Formula  Space group  Method  Density of states N(E) averaged over approximately EF ± 0.4 eV [states/eV per atom]
GeNi3Si2  No. 11  HISS  0.221